DFT results

4H-SiC, Ca-for-C substitution (CaC), 4H polytype, hexagonal (h) C site, charge -1, 1 unpaired electron, Ca relaxed off the site, no free-carrier scattering, 1e20 defects/cm³ | r²SCAN + T-matrix and Boltzmann transport (remark: this method missed its lab check on dopants that give free carriers; the defect's scattering is probably a little low; leaves out scattering by the defect's spin or reorientation; rough, as an atom is too loosely held to be harmonic; its structure depends on the supercell's size) | lattice thermal conductivity perpendicular to the c axis at 300 K 149 W/(m K) | κph(300 K) along c 137 W/(m K)